Simulation summary

| Compound | Space group | System | Method | Remark | Result | experimental value |
|---|---|---|---|---|---|---|
| LiMgIr2As | Cc | - | r2SCAN meta-GGA | - | B0 101 GPa | - |
| VRh3 | Pm-3m, no. 221 | - | r2SCAN meta-GGA | - | formation energy -0.41 eV atom⁻¹ | - |
| SnSe | P41212 | - | r2SCAN meta-GGA | - | formation energy -0.44 eV atom⁻¹ | SnSe (SOL-B): formation enthalpy = -22.6 kcal/mol (298 K) |
| La8Ni8I3 | P-6m2 | - | r2SCAN meta-GGA | - | net magnetic moment μ 0.03 μ_B/atom | - |
| Ag3SCl | R32, no. 155 | - | r2SCAN meta-GGA | - | net magnetic moment μ 0.00 μ_B/atom | - |
| Bi2C40(CO3)3 | P321, no. 150 | - | r2SCAN+rVV10 | - | calculated band gap 0.00 eV | - |
| KV2F6 | P4/mmm, no. 123 | - | DFT (PBEsol) | the magnetic order is undecided | net magnetic moment μ 0.00 μ_B/atom | - |
| RbInH2 | Cmcm | gap: HSE06, wavelength: 589, thickness: 500 | r2SCAN with independent particles and HSE06's gap, where absorption reaches 1 per μm | by direct transitions alone, 0.04 eV above the indirect gap | photon energy at which the absorption coefficient reaches 1 μm⁻¹ 1.52 eV | - |
| filled skutterudite GdFe4P12 | - | - | r2SCAN meta-GGA | - | density 5.34 g/cm³; E_compound − E_competing phases 16 meV per atom; cohesive energy Ec 4.27 eV atom⁻¹; N(EF) 0.29 per eV per atom | - |
| LuScAl2 | Fm-3m, no. 225 | - | r2SCAN meta-GGA | - | formation energy -0.44 eV atom⁻¹ | - |
| LiMnF4 | I41md, no. 109 | - | r2SCAN meta-GGA | - | net magnetic moment μ 0.67 μ_B/atom | - |
| PbGeF8 | R-3, no. 148 | - | r2SCAN meta-GGA | - | density 5.94 g/cm³; E_compound − E_competing phases 26 meV per atom; cohesive energy Ec 3.64 eV atom⁻¹ | - |
| NaCo2CrS4 | P3m1, no. 156 | - | r2SCAN meta-GGA | - | formation energy -0.87 eV atom⁻¹ | - |
| Li3P (lithium phosphide) | R-3m, no. 166 | - | LAK | - | calculated band gap 2.02 eV | - |
| Lu(NO2)2Cl | Pmc21 | no spin | r2SCAN meta-GGA | - | average volume per atom 17.6 Å³ per atom | - |
| MgZr | P4/nmm, no. 129 | - | r2SCAN meta-GGA | - | density 4.17 g/cm³; E_compound − E_competing phases -22 meV per atom; cohesive energy Ec 3.72 eV atom⁻¹; N(EF) 0.59 per eV per atom | - |
| Pd8Al | I4/mmm, no. 139 | - | DFT (PBE) | - | net magnetic moment μ 0.00 μ_B/atom | - |
| Ho3AlS6 | R3, no. 146 | - | HSE06 hybrid DFT | 4f levels left out | calculated Eg (direct) 3.38 eV | - |
| CuNI | Pnnm, no. 58 | - | r2SCAN meta-GGA | - | net magnetic moment μ 0.00 μ_B/atom | - |
| Li2MnF5 | C2/c, no. 15 | - | r2SCAN meta-GGA | - | formation energy -3.03 eV atom⁻¹ | - |
| V3TeI7 | Cm, no. 8 | - | r2SCAN+U+rVV10 | - | density 5.31 g/cm³; E_compound − E_competing phases 126 meV per atom | - |
| NaGdZnS3 | Cmcm | - | DFT (PBE) | - | density 4.05 g/cm³; cohesive energy Ec 3.94 eV atom⁻¹ | - |
| TlFe2F7 | P4/mbm, no. 127 | - | r2SCAN+U | - | density 5.06 g/cm³; E_compound − E_competing phases 9 meV per atom | - |
| KCr3Se3S2 | C2/m | - | DFT (PBE) | - | formation energy -0.75 eV atom⁻¹ | - |
| Rb2CuTaS4 | Fddd, no. 70 | - | r2SCAN meta-GGA | - | shear modulus 9 GPa; Young's modulus E 24 GPa | - |
| IrPSe | P213, no. 198 | - | DD-r2SCANH with spin-orbit coupling | - | calculated band gap 1.99 eV | - |
| θ-dinickel silicide | P63/mmc, no. 194 | - | r2SCAN meta-GGA | - | formation energy -0.48 eV atom⁻¹ | Ni2Si (anti-PbCl2 type, low-temperature form, Pnma): formation enthalpy = -132 kJ/mol, or -0.455 eV/atom (298 K) |
| Li2EuAu2 | P-3m1, no. 164 | - | DFT (PBE) | - | average volume per atom 23.6 Å³ per atom | - |
| Cs2InGaTe4 | I-42m | - | HSE06 hybrid DFT | - | calculated band gap 1.88 eV | - |
| La2Ti2SiO9 | C2/m, no. 12 | - | r2SCAN meta-GGA | - | density 5.18 g/cm³; E_compound − E_competing phases -6 meV per atom; cohesive energy Ec 6.91 eV atom⁻¹ | - |
| Mn2FeCl6 | Pnnm, no. 58 | - | r2SCAN+U | - | average volume per atom 22.2 Å³ per atom | - |
| RbAg2PO4 | I-42m, no. 121 | - | HSE06, on the structure from HSE06, of the electrons alone | - | n (HSE06) 1.761; HSE06 birefringence 0.025 | - |